Calculated properties

Crystal; Symmetry; Case; Theory; Remark; Electron effective mass [electron masses]
HfZrGe2O8; I-4m2, no. 119; -; PBE; -; 0.49
Ga2TeSe; P3m1, no. 156; 2D form, 1-layer; PBE+D3(BJ); -; 0.16
4H-CdI2; P63mc; sheet, 3 layers; PBE+D3(BJ); -; 0.44
In2Sc3GaN6; Cm, no. 8; -; LDA; -; 0.33
WMoSe3Te; C2/m, no. 12; 2D form, 1-layer; vdW-DF2; -; 0.51
Al2TaNbO8; Cm, no. 8; -; WC; doubtful; 2.73
RbKSn8P6O24; R3; -; LAK; doubtful: the result may have an error that comes from the set-up or the analysis; 1.27
beta-H2CdO2; -; -; PBEsol+D3(BJ); -; 0.30
Se; P3121, no. 152; -; PBE+D4; -; 0.08
HfZrTiGeO8; P222; -; PBEsol+U; -; 2.22
InGaSSe; R3m, no. 160; -; r²SCAN+D3(BJ); -; 0.16
W3MoS4O4; Cm, no. 8; -; PBE+D3(BJ); -; 0.65
Na2Cd3SeS3; R3m, no. 160; -; PBEsol; -; 0.15
MgScGaO4; R3m, no. 160; -; LDA; -; 0.42
cubic perovskite CsCdBr3; Pm-3m; -; r2SCAN; -; 0.19
In2ScGaAl4O12; P1, no. 1; -; optB88-vdW; -; 0.35
Al3AsN2; Cmc21, no. 36; -; PBE; -; 0.34
YInGa4Sc2N8; I-4m2; -; PBEsol; -; 0.23
MgZnGe2O6; C2/c, no. 15; -; LDA; -; 0.31
Al2Ga2SbAs3; Cmm2; -; LDA; -; 0.06
SnPtS4; P2/m, no. 10; -; PBE+D3(BJ); -; 0.48
GaAlSb2; Pmc21, no. 26; -; r2SCAN; -; 0.15
Zn2SeTe; P3m1; -; GLLB-SC; -; 0.12
Rb2N2O3Se2S; Pm, no. 6; -; PBEsol; doubtful; 1.23